DFT results

HgTeCl [P-1] / rVV10 / volume per atom: 32 A^3/atom
intermetallic MoCr8 [I4/mmm] / DFT (PBEsol) / volume per atom: 12 A^3/atom
intermetallic NbPtAg3Pd [Pm] / PET-MAD-S 1.6 (machine-learned potential) / volume per atom: 17 A^3/atom
Zn2AlGa3Se4S4 [P222] / SevenNet-l3i5 (machine-learned potential) / volume per atom: 23 A^3/atom